Relaxed structures from a DFT study of Fe on Si's site at the perfect 60° dislocation in Si (Fd-3m)

They can include metastable forms and reference structures, such as a clean host or a free molecule. Learned potentials proposed many of the starting structures, and made any amorphous part.

The defect in the dipole's cell (FeSi575, net moment 2 μB), relaxed in r2SCAN:
576
Lattice="18.2425 -18.9558 -1.0481 21.6862 18.9558 0.6063 0 0 15.3992" pbc="T T T"
Si 17.628 -2.763 -0.055
Si 23.816 -0.4 -0.142
Si 25.946 0.447 -0.113
Si 19.81 -16.203 -0.002
Si 22.099 -15.403 0.015
Si 15.477 -3.601 0.006
Si 22.111 -3.557 -0.023
Si 24.321 -2.734 0.005
Si 15.45 -15.433 0.054
Si 15.627 -13.082 0.119
Si 22.27 -13.034 0.065
Si 17.835 -12.252 0.078
Si 24.546 -12.27 0.111
Si 17.887 -9.892 0.099
Si 24.594 -9.874 0.11
Si 20.099 -9.086 0.079
Si 13.492 -6.842 0.136
Si 20.05 -6.721 0.051
Si 26.844 -6.643 0.131
Si 15.635 -5.956 0.082
Si 22.261 -5.923 0.055
Si 11.297 -3.18 0.138
Si 13.521 -9.164 0.16
Si 26.85 -9.071 0.173
Si 29.096 -5.751 0.194
Si 29.098 -3.293 0.155
Si 11.317 -9.902 0.321
Si 31.531 -2.621 0.348
Si 10.892 -0.931 0.329
Si 32.185 -0.3 0.414
Si 9.125 -6.149 0.468
Si 38.783 -0.426 0.501
Si 34.468 0.408 0.496
Si 6.911 -6.797 0.587
Si 9.142 -3.862 0.578
Si 30.429 3.852 0.621
Si 4.989 -2.748 0.746
Si 34.905 2.745 0.713
Si 32.984 6.742 0.854
Si 5.432 -0.412 0.961
Si 7.708 0.309 1.034
Si 1.136 0.409 0.964
Si 30.758 6.108 0.955
Si 8.399 2.619 1.131
Si 28.599 9.85 1.109
Si 26.502 6.682 1.227
Si 29.044 0.789 1.329
Si 10.845 3.29 1.346
Si 10.844 5.744 1.301
Si 26.43 9.035 1.256
Si 13.089 9.061 1.322
Si 24.307 13.057 1.338
Si 17.685 5.911 1.445
Si 24.321 5.917 1.407
Si 13.098 6.635 1.368
Si 19.898 6.706 1.443
Si 19.843 9.069 1.406
Si 15.345 9.863 1.379
Si 22.055 9.871 1.377
Si 22.099 12.231 1.391
Si 15.389 12.259 1.372
Si 17.664 13.021 1.411
Si 24.458 15.411 1.409
Si 15.633 2.725 1.508
Si 17.845 3.545 1.532
Si 24.489 3.569 1.527
Si 17.827 15.39 1.455
Si 20.113 16.186 1.468
Si 22.334 2.74 1.575
Si 28.431 2.946 1.625
Si 13.977 -0.458 1.679
Si 16.117 0.387 1.674
Si 20.535 -0.418 1.751
Si 27.129 -0.371 1.814
Si 22.709 0.397 1.771
Si 16.499 -16.239 1.949
Si 18.741 -15.403 1.934
Si 18.756 -3.571 1.886
Si 14.377 -2.81 1.926
Si 20.941 -2.764 1.881
Si 18.922 -13.043 1.991
Si 14.559 -12.266 2.047
Si 21.161 -12.242 1.991
Si 21.214 -9.875 2.003
Si 16.787 -9.102 2.027
Si 23.452 -9.088 2.025
Si 16.734 -6.748 2.007
Si 23.413 -6.71 1.992
Si 18.919 -5.932 1.968
Si 25.646 -5.9 2.035
Si 12.364 -3.909 2.041
Si 25.53 -3.522 1.963
Si 27.773 -2.658 2.03
Si 14.6 -9.929 2.081
Si 27.975 -9.92 2.117
Si 30.229 -6.616 2.144
Si 12.432 -6.192 2.114
Si 32.518 -5.876 2.245
Si 10.229 -9.168 2.287
Si 32.638 -3.487 2.276
Si 34.984 -2.76 2.34
Si 31.197 0.686 2.29
Si 10.226 -6.867 2.353
Si 35.477 -0.426 2.416
Si 37.752 0.379 2.44
Si 5.866 -5.97 2.534
Si 8.124 -2.955 2.539
Si 5.937 -3.642 2.636
Si 31.521 2.997 2.57
Si 33.795 3.633 2.592
Si 34.034 5.947 2.747
Si 10.845 -0.897 2.775
Si 2.184 -0.402 2.887
Si 4.473 0.404 2.928
Si 29.699 6.818 2.948
Si 8.565 -0.672 2.954
Si 4.949 2.741 2.986
Si 29.691 9.123 3.012
Si 7.298 3.465 3.057
Si 7.42 5.857 3.092
Si 27.534 6.045 3.226
Si 9.71 6.599 3.202
Si 11.964 9.904 3.228
Si 25.333 9.884 3.18
Si 25.356 12.223 3.232
Si 12.155 2.625 3.328
Si 14.291 5.877 3.315
Si 23.207 6.721 3.324
Si 16.486 9.071 3.314
Si 23.147 9.073 3.293
Si 18.725 9.858 3.329
Si 18.774 12.226 3.333
Si 21.015 13.025 3.326
Si 14.404 3.494 3.396
Si 21.021 5.912 3.373
Si 16.527 6.691 3.355
Si 21.188 15.386 3.38
Si 23.432 16.216 3.36
Si 12.69 0.304 3.506
Si 19.004 2.748 3.483
Si 25.504 2.776 3.509
Si 21.189 3.554 3.475
Si 17.222 -0.424 3.643
Si 19.385 0.399 3.645
Si 27.565 3.742 3.568
Si 23.91 -0.404 3.721
Si 26.075 0.468 3.74
Si 19.814 -16.202 3.844
Si 22.103 -3.562 3.828
Si 17.636 -2.768 3.801
Si 15.399 -15.431 3.852
Si 22.097 -15.397 3.862
Si 15.614 -13.081 3.95
Si 22.268 -13.032 3.913
Si 17.829 -12.258 3.921
Si 17.881 -9.896 3.945
Si 20.094 -9.09 3.926
Si 20.045 -6.725 3.898
Si 15.639 -5.958 3.937
Si 22.258 -5.929 3.904
Si 15.489 -3.603 3.852
Si 11.222 -2.999 3.851
Si 24.318 -2.751 3.859
Si 24.543 -12.269 3.958
Si 24.591 -9.877 3.959
Si 13.538 -9.184 4.041
Si 26.848 -9.08 4.023
Si 13.51 -6.873 4.041
Si 26.837 -6.656 3.982
Si 29.089 -5.77 4.046
Si 29.077 -3.324 4.004
Si 11.331 -9.906 4.18
Si 31.503 -2.646 4.186
Si 32.08 -0.315 4.223
Si 9.136 -6.098 4.306
Si 34.402 0.409 4.319
Si 6.922 -6.758 4.43
Si 9.136 -3.799 4.403
Si 38.794 -0.434 4.351
Si 34.826 2.751 4.482
Si 5.014 -2.751 4.61
Si 30.754 3.78 4.698
Si 33.001 6.742 4.712
Si 1.125 0.411 4.806
Si 30.788 6.079 4.833
Si 5.529 -0.425 4.851
Si 7.875 0.289 4.971
Si 8.432 2.625 4.992
Si 28.597 9.89 4.962
Si 26.416 6.863 5.115
Si 26.391 9.17 5.116
Si 10.862 3.299 5.206
Si 10.851 5.749 5.156
Si 13.103 6.637 5.221
Si 13.092 9.062 5.174
Si 15.349 9.86 5.231
Si 22.056 9.874 5.225
Si 22.101 12.234 5.242
Si 15.394 12.253 5.225
Si 24.315 13.046 5.184
Si 17.681 5.909 5.296
Si 24.293 5.94 5.258
Si 19.896 6.705 5.294
Si 19.843 9.07 5.256
Si 17.668 13.014 5.262
Si 17.833 15.38 5.305
Si 24.474 15.405 5.264
Si 20.116 16.179 5.315
Si 15.62 2.727 5.357
Si 22.281 2.748 5.433
Si 28.718 2.98 5.422
Si 17.836 3.542 5.387
Si 24.418 3.584 5.41
Si 13.846 -0.5 5.502
Si 16.013 0.378 5.511
Si 20.547 -0.418 5.582
Si 22.708 0.406 5.588
Si 18.76 -3.574 5.74
Si 20.942 -2.765 5.733
Si 27.236 -0.329 5.724
Si 16.472 -16.231 5.762
Si 18.726 -15.406 5.766
Si 18.918 -13.046 5.836
Si 21.159 -12.244 5.84
Si 23.413 -6.709 5.843
Si 18.928 -5.932 5.82
Si 12.293 -3.735 5.806
Si 25.537 -3.514 5.815
Si 14.381 -2.809 5.764
Si 14.589 -12.275 5.903
Si 14.627 -9.949 5.941
Si 21.212 -9.876 5.853
Si 16.799 -9.097 5.879
Si 23.452 -9.089 5.875
Si 16.745 -6.742 5.858
Si 12.388 -6.06 5.93
Si 25.648 -5.896 5.887
Si 27.783 -2.645 5.882
Si 27.975 -9.919 5.969
Si 30.229 -6.617 5.997
Si 10.24 -9.14 6.129
Si 32.519 -5.874 6.092
Si 32.638 -3.484 6.119
Si 10.222 -6.838 6.194
Si 34.984 -2.757 6.18
Si 35.463 -0.42 6.237
Si 31.367 0.649 6.222
Si 37.745 0.382 6.273
Si 5.883 -5.956 6.393
Si 8.187 -2.948 6.412
Si 29.089 0.865 6.437
Si 5.983 -3.626 6.502
Si 33.989 3.627 6.496
Si 31.805 2.939 6.553
Si 34.068 5.952 6.602
Si 2.159 -0.403 6.72
Si 4.429 0.414 6.739
Si 4.943 2.746 6.829
Si 29.707 6.857 6.786
Si 8.769 -0.723 6.911
Si 7.295 3.478 6.899
Si 7.417 5.865 6.939
Si 29.7 9.156 6.854
Si 27.502 6.191 7.039
Si 9.708 6.603 7.052
Si 23.143 9.086 7.15
Si 11.964 9.904 7.081
Si 25.321 9.926 7.07
Si 25.36 12.257 7.103
Si 12.162 2.597 7.19
Si 27.558 3.913 7.178
Si 14.291 5.872 7.17
Si 21.016 5.916 7.23
Si 16.528 6.688 7.21
Si 23.199 6.733 7.185
Si 16.486 9.069 7.168
Si 18.726 9.855 7.183
Si 18.773 12.224 7.187
Si 21.014 13.021 7.179
Si 21.18 15.382 7.232
Si 23.42 16.21 7.203
Si 18.997 2.748 7.343
Si 25.559 2.795 7.319
Si 14.408 3.487 7.256
Si 21.176 3.557 7.346
Si 12.757 0.282 7.431
Si 17.224 -0.417 7.46
Si 19.4 0.401 7.479
Si 17.63 -2.76 7.646
Si 23.824 -0.4 7.553
Si 25.962 0.445 7.557
Si 19.797 -16.204 7.689
Si 15.489 -15.434 7.731
Si 22.09 -15.405 7.71
Si 15.48 -3.595 7.707
Si 22.107 -3.56 7.679
Si 24.315 -2.738 7.705
Si 15.638 -13.082 7.811
Si 22.266 -13.036 7.764
Si 17.842 -12.251 7.773
Si 24.543 -12.273 7.811
Si 17.89 -9.891 7.797
Si 24.591 -9.877 7.811
Si 20.1 -9.086 7.778
Si 13.502 -6.828 7.836
Si 20.049 -6.722 7.752
Si 26.842 -6.649 7.833
Si 15.644 -5.947 7.783
Si 22.26 -5.925 7.756
Si 11.301 -3.173 7.838
Si 13.543 -9.146 7.86
Si 26.849 -9.076 7.874
Si 29.095 -5.757 7.898
Si 29.093 -3.303 7.858
Si 11.345 -9.874 8.022
Si 31.536 -2.64 8.045
Si 10.893 -0.925 8.029
Si 32.229 -0.336 8.136
Si 9.13 -6.136 8.169
Si 38.777 -0.424 8.208
Si 34.501 0.393 8.203
Si 6.916 -6.777 8.289
Si 9.146 -3.851 8.279
Si 4.988 -2.746 8.445
Si 34.965 2.728 8.375
Si 30.803 3.856 8.513
Si 33.031 6.777 8.551
Si 5.429 -0.41 8.66
Si 7.706 0.31 8.733
Si 1.132 0.405 8.665
Si 30.817 6.139 8.665
Si 8.398 2.62 8.832
Si 28.6 9.874 8.819
Si 29.046 0.924 8.87
Si 28.668 3.179 9.03
Si 10.845 3.291 9.047
Si 10.844 5.745 9.002
Si 26.426 6.857 8.999
Si 13.09 9.063 9.026
Si 26.395 9.164 8.99
Si 24.306 13.059 9.047
Si 24.301 5.943 9.11
Si 13.099 6.636 9.071
Si 19.844 9.071 9.111
Si 15.347 9.864 9.083
Si 22.056 9.873 9.086
Si 22.098 12.233 9.096
Si 15.39 12.261 9.078
Si 17.666 13.022 9.113
Si 24.457 15.412 9.113
Si 15.642 2.73 9.22
Si 24.468 3.593 9.24
Si 17.689 5.913 9.151
Si 19.902 6.707 9.153
Si 17.826 15.392 9.158
Si 20.113 16.187 9.168
Si 22.321 2.754 9.285
Si 17.856 3.549 9.255
Si 13.98 -0.453 9.38
Si 16.12 0.391 9.377
Si 20.549 -0.408 9.451
Si 27.191 -0.279 9.506
Si 22.727 0.412 9.471
Si 18.744 -15.402 9.634
Si 18.762 -3.563 9.587
Si 14.38 -2.803 9.627
Si 20.947 -2.756 9.583
Si 16.505 -16.238 9.651
Si 18.923 -13.041 9.691
Si 14.588 -12.255 9.745
Si 21.163 -12.238 9.691
Si 21.218 -9.869 9.704
Si 16.8 -9.093 9.728
Si 23.457 -9.078 9.726
Si 16.742 -6.74 9.708
Si 23.422 -6.697 9.693
Si 18.926 -5.924 9.669
Si 25.656 -5.878 9.734
Si 12.367 -3.9 9.742
Si 25.549 -3.491 9.661
Si 27.789 -2.597 9.722
Si 14.617 -9.919 9.78
Si 27.974 -9.919 9.819
Si 12.439 -6.182 9.813
Si 30.227 -6.611 9.85
Si 31.176 0.709 9.948
Si 10.244 -9.152 9.984
Si 32.517 -5.872 9.952
Si 32.632 -3.481 9.988
Si 34.979 -2.757 10.045
Si 10.234 -6.854 10.053
Si 35.466 -0.422 10.146
Si 5.864 -5.958 10.237
Si 8.125 -2.95 10.24
Si 37.745 0.381 10.154
Si 5.937 -3.633 10.337
Si 31.819 2.932 10.332
Si 34.004 3.622 10.314
Si 34.073 5.952 10.439
Si 10.845 -0.894 10.475
Si 2.182 -0.4 10.591
Si 4.471 0.404 10.63
Si 29.729 6.839 10.641
Si 8.566 -0.668 10.654
Si 4.94 2.742 10.686
Si 29.707 9.141 10.711
Si 7.292 3.465 10.757
Si 7.417 5.857 10.793
Si 27.544 6.113 10.893
Si 9.708 6.6 10.903
Si 11.963 9.907 10.931
Si 25.323 9.918 10.936
Si 12.154 2.626 11.029
Si 27.637 3.802 10.994
Si 14.292 5.877 11.017
Si 23.215 6.72 11.047
Si 16.486 9.072 11.017
Si 23.149 9.075 11.005
Si 18.726 9.859 11.033
Si 18.774 12.229 11.037
Si 25.351 12.248 10.959
Si 21.015 13.027 11.03
Si 14.403 3.495 11.1
Si 21.03 5.914 11.087
Si 16.528 6.692 11.059
Si 21.186 15.389 11.084
Si 23.431 16.216 11.066
Si 12.691 0.306 11.207
Si 19.044 2.756 11.207
Si 25.585 2.824 11.188
Si 21.245 3.561 11.22
Si 17.232 -0.417 11.344
Si 19.398 0.405 11.347
Si 23.948 -0.371 11.418
Si 26.114 0.523 11.439
Si 22.122 -3.543 11.529
Si 17.641 -2.761 11.502
Si 19.808 -16.199 11.551
Si 15.45 -15.433 11.586
Si 22.094 -15.395 11.565
Si 22.268 -13.029 11.615
Si 17.836 -12.252 11.625
Si 17.889 -9.889 11.648
Si 20.102 -9.081 11.627
Si 20.055 -6.714 11.599
Si 15.645 -5.951 11.638
Si 22.269 -5.912 11.604
Si 15.494 -3.596 11.552
Si 11.222 -2.995 11.552
Si 24.338 -2.72 11.557
Si 15.624 -13.077 11.658
Si 24.543 -12.265 11.659
Si 24.593 -9.871 11.659
Si 13.551 -9.174 11.739
Si 26.849 -9.07 11.723
Si 13.517 -6.865 11.74
Si 26.841 -6.642 11.682
Si 29.087 -5.748 11.747
Si 29.079 -3.29 11.705
Si 11.347 -9.893 11.875
Si 31.491 -2.617 11.893
Si 31.98 -0.263 11.943
Si 9.139 -6.094 12.007
Si 34.351 0.419 12.037
Si 6.924 -6.748 12.128
Si 9.137 -3.796 12.104
Si 38.793 -0.43 12.059
Si 34.903 2.739 12.24
Si 5.013 -2.749 12.313
Si 30.922 3.784 12.32
Si 33.037 6.757 12.398
Si 1.124 0.415 12.51
Si 30.833 6.09 12.515
Si 5.531 -0.423 12.552
Si 7.876 0.289 12.672
Si 8.429 2.625 12.691
Si 28.605 9.903 12.656
Si 26.421 9.136 12.835
Si 10.858 3.298 12.905
Si 28.788 3.315 12.923
Si 10.849 5.748 12.856
Si 13.101 6.637 12.92
Si 26.48 6.816 12.853
Si 13.09 9.063 12.874
Si 15.346 9.862 12.933
Si 22.056 9.873 12.934
Si 22.101 12.234 12.946
Si 15.392 12.256 12.928
Si 24.313 13.054 12.907
Si 17.684 5.908 12.999
Si 24.339 5.933 12.968
Si 19.899 6.704 13.001
Si 19.843 9.069 12.96
Si 17.666 13.017 12.964
Si 17.829 15.384 13.009
Si 24.473 15.411 12.975
Si 20.113 16.183 13.018
Si 15.624 2.726 13.057
Si 17.843 3.541 13.09
Si 13.847 -0.501 13.201
Si 16.015 0.377 13.209
Si 22.43 2.774 13.17
Si 24.623 3.598 13.187
Si 20.567 -0.401 13.279
Si 22.735 0.419 13.288
Si 18.769 -3.564 13.439
Si 20.953 -2.751 13.431
Si 16.485 -16.231 13.501
Si 18.734 -15.402 13.486
Si 18.921 -13.04 13.542
Si 21.164 -12.236 13.543
Si 23.43 -6.685 13.543
Si 18.933 -5.924 13.519
Si 12.293 -3.736 13.506
Si 25.571 -3.458 13.515
Si 14.38 -2.81 13.464
Si 27.277 -0.197 13.457
Si 14.59 -12.269 13.608
Si 14.629 -9.945 13.644
Si 21.22 -9.865 13.554
Si 16.801 -9.092 13.58
Si 23.462 -9.071 13.575
Si 16.749 -6.737 13.559
Si 12.388 -6.062 13.63
Si 25.668 -5.856 13.586
Si 27.821 -2.546 13.587
Si 27.975 -9.915 13.667
Si 30.228 -6.61 13.693
Si 10.241 -9.146 13.821
Si 32.515 -5.864 13.791
Si 32.63 -3.47 13.82
Si 10.223 -6.844 13.892
Si 34.978 -2.751 13.885
Si 35.442 -0.411 13.939
Si 31.246 0.742 13.945
Si 37.735 0.386 13.977
Si 5.884 -5.96 14.094
Si 8.186 -2.951 14.113
Si 5.982 -3.63 14.203
Si 33.989 3.644 14.213
Si 28.976 1.198 14.284
Si 31.798 2.98 14.274
Si 34.068 5.964 14.307
Si 2.163 -0.398 14.42
Si 4.433 0.416 14.44
Si 4.945 2.747 14.529
Si 29.711 6.856 14.451
Si 29.702 9.154 14.538
Si 8.769 -0.726 14.612
Si 7.295 3.479 14.598
Si 7.417 5.866 14.638
Si 27.614 5.882 14.657
Si 9.708 6.606 14.75
Si 23.153 9.074 14.849
Si 11.964 9.909 14.778
Si 25.342 9.889 14.779
Si 25.37 12.232 14.809
Si 12.157 2.593 14.886
Si 14.4 3.484 14.949
Si 14.288 5.869 14.868
Si 21.031 5.912 14.93
Si 16.523 6.687 14.907
Si 23.218 6.72 14.885
Si 16.483 9.067 14.866
Si 18.722 9.855 14.881
Si 18.771 12.224 14.886
Si 21.011 13.023 14.878
Si 21.18 15.383 14.931
Si 23.417 16.219 14.907
Si 19.02 2.747 15.032
Si 21.211 3.552 15.034
Fe 28.013 3.635 14.962
Si 12.755 0.278 15.129
Si 17.224 -0.42 15.157
Si 19.402 0.398 15.173
Si 25.854 2.84 15.161
